{"compound": "short-circuited TiN(111)/Hf0.5Zr0.5O2(001)/TiN(111) capacitor with a polar Pca2_1 film and Ti-terminated electrodes", "system": "monodomain ordered-alloy film 8 cation layers thick, rock-salt TiN strained into registry with it, atomically sharp interfaces, cubic fluorite taken as zero polarization, O added to the top interface at 1/6 per outermost cation, P_down state (away from the top electrode)", "method": "spin-polarized r2SCAN+rVV10 on geometries relaxed without spin", "remark": "the same calculation in HSE06 missed its lab check; the film became distorted at an interface", "electron barrier (interface that the polarization points away from) [eV]": 0.84, "electron barrier (interface that the polarization points toward) [eV]": 0.40}